First-principles data

With RPBE, we obtain for a (001) slab of tetragonal Ti₄NbN₄ (I4/m, tetragonal) an adsorption energy of H by RPBE of -0.433 eV. With RPBE, we obtain for a (211) slab of tetragonal RaPd₂P₄ (I4/mmm, tetragonal) an adsorption energy of H by RPBE of 0.23 eV. Calculations on a (10-1) slab of monoclinic La₂IrGe (P2₁/m, monoclinic) with RPBE yield an adsorption energy of H by RPBE of -0.89 eV, an adsorption energy of CH3 by RPBE of 0.37 eV and an adsorption energy of H less that of CH3 by RPBE of -1.26 eV. With RPBE, we obtain for a (10-11) slab of rhombohedral Fe₈Al (R-3, rhombohedral) (slab: large) an adsorption energy of H by RPBE of -0.508 eV, an adsorption energy of CO by RPBE of -1.44 eV and an adsorption energy of H less that of CO by RPBE of 0.94 eV.